DFT results

TiAl (space group P4/mmm), free-standing 3.05 nm thick (001) film, indices of the four-atom cell, 15 atomic layers, both faces Al-terminated, 300 K, current along [1-10] by RPBE on rescaled r²SCAN geometries (remark: not checked against measurements) → ballistic conductance per width 28.2 G₀/nm, ballistic conductance per cross-sectional area 0.708 ×10¹⁵ S/m², ratio to the bulk's ballistic conductance per area 0.841, ratio to the bulk's conductivity (at the same constant relaxation time) 0.744
one F atom replacing one O atom in amorphous In-Ga-Zn oxide (In:Ga:Zn atomic ratio 3:2:1), O site, d(O–Ga) = 1.88, 1.89 Å and d(O–In) = 2.25, 2.29 Å in the defect-free cell, E_F = E_CBM, chemical potentials from ½F2 and ½O2 by HISS (remark: a learned potential made the glass; not checked against measurements; one site in one model) → formation energy (charge +1) -0.02 eV
gaseous Co(acac)2⁻, triplet, anion of: bis(acetylacetonato)cobalt by ωB97X-D3(BJ) (remark: a ground state's spin is unsure) → zero-point energy 6.084 eV
single H trapped at an O vacancy in amorphous In–Zn–O with an In:Zn cation ratio of 1:1, averaged over sites by HSE06 (relaxed in HSE06) (remark: a learned potential made the glass; not checked against measurements; the RPA puts such levels lower in energy; leaves out sites that trap nothing, so probably too deep for the whole film; some of its traps are shallow in r2SCAN, and may ionise in a larger cell) → transition level below conduction band (+1/-1) -1.03 eV, transition level below conduction band (+1/-1, after any downhill hop at each charge) -1.14 eV
an isolated pair of neutral F and Nb atoms, lowest electronic state found, head-on collision, by centre-of-mass energy by scalar-relativistic MP2 (remark: not checked against measurements) → distance of closest approach (at 1 eV) 1.371 Å, distance of closest approach (at 3 eV) 1.330 Å, distance of closest approach (at 10 eV) 1.228 Å, distance of closest approach (at 30 eV) 1.069 Å, distance of closest approach (at 100 eV) 0.851 Å, distance of closest approach (at 300 eV) 0.659 Å
AlCl/Ir(111) adsorption system by optB88-vdW//rev-vdW-DF2 (remark: the same calculation in rev-vdW-DF2 missed its lab check) → adsorption energy (negative if bound) -3.51 eV, formation energy (against Al(s), HCl(g) and H2(g)) -3.31 eV
Rh5Si3 (space group Pbam), r2SCAN structure, axes c < a < b by r²SCAN + Boltzmann transport with a constant mean free path (remark: this method missed its lab check) → apparent carrier density from the size of the mean Hall coefficient at 295 K 3.50 ×10²² cm⁻³, Hall mobility at 295 K per nm of mean free path 0.949 cm²/(V s)
amorphous In-Ga-Zn oxide (In:Ga:Zn = 2:1:1), O atom (bonded to 4 In; 3.12 Å from the defect) at an O vacancy (charge 0; the missing O was bonded to 1 In, 1 Ga and 1 Zn; nearest metals Zn at 1.5 Å, Ga at 1.7 Å, In at 2.1 Å, Ga at 2.9 Å and Zn at 3.5 Å) by r²SCAN (remark: such values missed their lab check; a learned potential made the glass) → quadrupole coupling C_Q of ¹⁷O 2.54 MHz, field-gradient asymmetry η 0.40
Hf(NEt2)4 adsorbed on bare TiN(100), adsorbed without dissociation, 0.56/nm² by rev-vdW-DF2 (remark: the same calculation in r2SCAN+rVV10 missed its lab check) → adsorption energy (negative if bound) -1.25 eV
adsorbed CO2 on the Si-terminated (011) facet of PtSi (axes chosen so that b < a < c) by rev-vdW-DF2 → shortest bond from adsorbate O to surface Si 1.70 Å, shortest bond from adsorbate C to surface Si 2.00 Å, longest O-C bond length within the adsorbate 1.43 Å
(101)-oriented α-cristobalite SiO2 with single ≡Si–OH groups at a surface concentration of 4.9 nm⁻², bis(ethylcyclopentadienyl)ruthenium adsorbed on a full inhibitor layer of (dimethylamino)trimethylsilane (bound by SiMe3(NMe2) + H* → SiC3H9* + C2H7N; 2.5 per nm²), less one molecule per cell,, 1.63 nm² periodic slab model by ωB97M-V//r²SCAN+rVV10 (remark: not checked against measurements) → molecular adsorption energy (negative if bound) -0.93 eV
non-crystalline HfO2 with 6.7 surface OH groups per square nanometer, reaction O-H* + MoCl5 → O-MoCl4* + HCl at a full inhibitor layer of ethanol (bound by EtOH + OH* → C2H5O* + H2O; 5.9 per nm²), 1.19 nm² periodic slab model by optB88-vdW//r²SCAN+rVV10 (remark: not checked against measurements; one patch of a glass that a learned potential made) → reaction energy (from the separated reactants to the separated products) -0.46 eV
gas-phase ion-pair formation e⁻ + PhEt → C8H9⁺ (SMILES C[CH]c1ccccc1) + H⁻ + e⁻, parent molecule: ethylbenzene by ωB97M-V//ωB97X-D3(BJ) (remark: not checked against measurements) → thermochemical threshold energy at 0 K 9.67 eV
molybdenum (space group Im-3m, No. 229), freestanding (110) thin film (t = 2.9 nm), 13 monolayers, 300 K, transport along [001] by PBEsol on rescaled r²SCAN geometries (remark: not checked against measurements) → ballistic conductance per width 49.7 G₀/nm, ballistic conductance per cross-sectional area 1.34 ×10¹⁵ S/m², ratio to the bulk's ballistic conductance per area 1.02, ratio to the bulk's conductivity (at the same constant relaxation time) 0.914
hydrogenated amorphous silicon carbonitride (a-SiCN:H, 21 at.% H, Si46N32C26H28 cell), reaction Si-N + NH3 → Si-NH2 + H-N of one molecule with one Si-N bond, one typical scissile bond of 1.73 Å, first coordination shell of the attacked Si: 1 H, 2 N, 1 C, of the leaving N: 3 Si at 123° and 126° from the bond by transition-state theory on r²SCAN+rVV10 (remark: not checked against measurements; the glass is a bond-switching model; other bonds change too; this glass's gap and easiest reactions may be those of defects; includes the molecule's move from another atom, where it may react more easily; the attacked bond doesn't fully break; no tunnelling or back reaction) → log10 of the rate constant in s⁻¹ (once the molecule is beside the bond, 400 °C) 6.6, log10 of the rate constant in s⁻¹ (once the molecule is beside the bond, 900 °C) 9.5
gaseous GaMe(OtBu)⁻, anion of: (tert-butoxo)(methyl)gallium by ωB97M-V//ωB97X-D3(BJ) → ground-state spin multiplicity 1
Pt3Ge2 (space group Cmcm, No. 63), crystal structure from r2SCAN, cell edges a, c, b in order of increasing length by r²SCAN → ballistic conductance per area (across the (111) plane) 0.679 ×10¹⁵ S/m²
B1 magnesia, Se dopant on an O site by r²SCAN with HSE06 band edges (remark: a further charge may be stable) → lowest stable charge 0.00 e
H⁻ + MoH4⁺ (rearranged) ion-pair channel of gas-phase MoH5 under electron impact by B2GP-PLYP-D3(BJ)//ωB97X-D3(BJ) (remark: not checked against measurements) → thermochemical threshold energy at 0 K 9.44 eV
gaseous MoH5, name: molybdenum pentahydride by ωB97M-V//ωB97X-D3(BJ) (remark: not checked against measurements) → vertical ionization energy 8.97 eV, adiabatic ionization energy (the cation is rearranged) 7.37 eV, vertical electron affinity 0.88 eV, adiabatic electron affinity 1.60 eV, anion vertical detachment energy 2.58 eV
rutile germania, Si in an interstitial position, atoms exchanged with reservoirs of the pure elements by r²SCAN with HSE06 band edges (remark: a lower state may be missing; an unsure finite-size correction; not checked against measurements) → formation energy with Fermi level in mid gap -1.17 eV, most stable charge with Fermi level in mid gap 4 e
silicon-I, Pt substitutional complexed with an As substitutional, charge 0, spin 1/2, about Cs symmetry, nucleus: Si with 4 Si at 2.35 to 2.39 Å, 3.79 Å from the atom with the most spin, mean of 2 alike by DD-PBE0 on HSE06 geometries → net spin on the atom (in its Voronoi cell) 0.023 electrons
transition state of the gas-phase reaction Si(CH3)2(N(CH3)2)2 + Si(OCH3)(OSiH3)3 → Si(CH3)2(N(CH3)2)(OSi(OSiH3)3) + N(CH3)3, singlet path; second reactant: a molecular model of a methoxy group; surface modeled: silica by ωB97X-D3(BJ) → C-N distance (forming bond) 2.06 Å, C-N Mayer bond order (forming bond) 0.44
Ga–O bond cleavage in Ga(OH)2(H2O)-OGa(OH)2(H2O) (a cluster model of Ga2O3) by H3PO4 in aqueous solution, alternative path (not the lowest found) with the incoming ligand adding to the metal first, 3 extra explicit waters, 1 M etchant by ωB97M-V/SMD//B3LYP-D4 (remark: this method missed its lab check; the metal has fewer neighbors than in many solids, so may react far more easily than its film; the metal may hold too few waters; ωB97M-V's barriers on metals are below measured ones; forms with a further bridge, which can be much lower, were left out) → Gibbs energy barrier at 25 °C (largest rise from the reactants or any minimum reached first) 35.1 kJ/mol